Computed values

We ran PBE on C substituting for O in rutile HfO2 (P42/mnm) (1 in 16) and found that its net spin moment of the cell is 2 μB and its largest spin moment on one atom is 0.713 μB. When PbMg4Ba2Sb3 (P-4m2) is calculated with PET-OMat-S (machine-learned potential), the volume is 31 Å³/atom. When Al4AsP3O16 (I-4) is calculated with PBE (remark: doubtful: it includes the strain energy of another functional's geometry), the energy of mixing from AlAsO4 and AlPO4 in the I-4 structure is 2.197 meV/atom. We ran PBE on VAlO4 (I-4m2) and found that its lattice constant a is 3.697 Å, its lattice constant c is 9.151 Å, its density is 3.767 g/cm³, its mean distance to the nearest neighbour is 1.882 Å and its shortest distance between two atoms is 1.879 Å. When a NbTiO4(100) slab (Cmmm) (film thickness 6.6 Å) is calculated with r2SCAN, the density of states within about 0.2 eV of the Fermi level is 0.392 states/eV per atom. When In-site Sn (12-fold site) in Ga2In3 (I4/mmm) (substitution level 1/15) is calculated with PBE+D3(BJ) (remark: doubtful: it includes the strain energy of another functional's geometry), the substitution energy is 0.1 eV. When a Ga2NP(11-20) slab (R3m) (film thickness 3.6 Å) is calculated with PBE, the ionization potential is 5.7 eV. We ran PBEsol on a neutral Ge-site vacancy (site 1 of 6) in SiGe (Cm) (Ge-rich limit, 36-atom supercell) and found that its formation energy is 2.9 eV. We ran PBEsol on an Al2CuAg(110) slab (Pmmm) (film thickness 4.1 Å) and found that its mean distance to the nearest neighbour is 2.592 Å, its distance between the film's outermost nuclei is 2.186 Å and its shortest distance between two atoms is 2.520 Å. When an isolated sheet of SnGeSSe (Pmc2_1) (1-layer slab) is calculated with LDA (remark: doubtful), the ionization potential is 5.2 eV. Experimentally, unstrained PdFe (L1_0, P4/mmm) has a = 2.73, c = 3.73 Å (small primitive tetragonal cell). When L10 PdFe (+1.2% biaxial strain in the (001) plane) is calculated with PBE, the lattice constant a is 2.741 Å and the lattice constant c is 3.725 Å. When Ti3Mo3Co7 (R3m) is calculated with PBEsol, the formation energy is -0.2 eV/atom.